Within DFT-r2SCAN, La4ZrSi2O12 (R-3) is found to have a volume of 11.8 A^3/atom.
Within SevenNet-0 (machine-learned potential), GeSc$_2$Se$_2$Te$_2$ (Imm2, #44) is found to have a formation energy of -1.00 eV atom⁻¹.